crystal	symmetry	system	theory	remark	harmonic mean of the directional hole effective masses [m₀]
Cs2PdF6	Fm-3m	on the lattice of Fr2PdF6	SCAN+rVV10	doubtful	5.573
C10H14O4Pt	P-1	-0.8% biaxial strain in the (001) plane	r²SCAN+rVV10	doubtful	2.008